With DFT (r2SCAN), we obtain for SrZn4 (space group No. 139) a crystallographic density Dx of 5.967 g cm⁻³, an avg. NN distance rNN of 2.602 Å, a unit cell dimension a of 6.258 Å, a c of 4.962 Å and an average of the 10 shortest interatomic distances from the Zn site of 2.957 Å. Calculations on SSn4Te3 (space group No. 166) (ε_[11-20] = +1%, uniaxial) with DFT (r2SCAN) yield an E_strain of 0.430 meV atom⁻¹ and a longitudinal stress in uniaxial tension (+) or compression (−) of 0.473 GPa.